* diamond cubic Si [Fd-3m, #227], Sb_Si–V_Si center, charge -2, spin 1/2, about D3d symmetry, nucleus: Sb with 6 Si at 2.82 to 2.83 Å, part of the defect, 2.82 Å from the atom with the most spin: PBEsol on HSE06 geometries (remark: probably depends on the cell's size; sensitive to the k-mesh) ¹²¹Sb NQCC -152 MHz, Voronoi spin population of the atom 0.059 electrons
* wurtzite GaN [P63mc], Sb on N's site, charge +2, spin 1, about C1 symmetry, nucleus: Sb with 4 Ga at 2.44 to 2.55 Å, part of the defect and with the most spin: DD-PBE0 on HSE06 geometries (remark: the ground state is unsure) ¹²¹Sb NQCC 720 MHz, Voronoi spin population of the atom 0.801 electrons
* α-Al₂O₃ [R-3c, #167], Sb_Al defect, charge +1, spin 1/2, about C3 symmetry, nucleus: Sb with 6 O at 2.03 to 2.11 Å, part of the defect and with the most spin: r2SCAN on HSE06 geometries (remark: this charge is never the stable one) ¹²¹Sb NQCC 11.2 MHz, Voronoi spin population of the atom 0.335 electrons
* monoclinic ZrO₂ [P2₁/c, #14], Sb_Zr defect, charge 0, spin 1/2, about C1 symmetry, nucleus: Sb with 6 O at 2.01 to 2.30 Å, part of the defect and with the most spin: HSE06 (remark: this charge is never the stable one) ¹²¹Sb NQCC 131 MHz, asymmetry parameter η 0.44, Voronoi spin population of the atom 0.336 electrons, net s-electron spin within the atom's projector augmented-wave sphere 0.355 electrons, l = 1 component of the spin population in the atom's PAW sphere 0.043 electrons, d contribution to the site's PAW-sphere spin magnetisation -0.005 electrons
* Si₂N₂O [Cmc2₁, #36], Sb_Si defect, charge 0, spin 1/2, about C1 symmetry, nucleus: Sb with 1 O at 1.98 Å and 3 N at 1.99 to 2.02 Å, part of the defect and with the most spin: DD-PBE0 on HSE06 geometries ¹²¹Sb NQCC 186 MHz, Voronoi spin population of the atom 0.384 electrons
* quartz (SiO₂) [P3₂21, #154], Sb_Si defect, charge 0, spin 1/2, about C1 symmetry, nucleus: Sb with 4 O at 1.90 to 1.99 Å, part of the defect and with the most spin: PBEsol on HSE06 geometries ¹²¹Sb NQCC -181 MHz, Voronoi spin population of the atom 0.352 electrons
* ordered Hf₀.₅Zr₀.₅O₂ [Pc, #7], Sb_Hf defect, polar orthorhombic phase, Hf and Zr in alternate (001) planes, charge -2, spin 1/2, about C1 symmetry, nucleus: Sb with 5 O at 2.04 to 2.45 Å, part of the defect, 3.32 Å from the atom with the most spin: HSE06 (remark: this charge is never the stable one; a lower, rearranged state exists) ¹²¹Sb NQCC 231 MHz, asymmetry parameter η 0.61, Voronoi spin population of the atom 0.056 electrons, net s-electron spin within the atom's projector augmented-wave sphere 0.008 electrons, l = 1 component of the spin population in the atom's PAW sphere 0.023 electrons, d contribution to the site's PAW-sphere spin magnetisation 0.005 electrons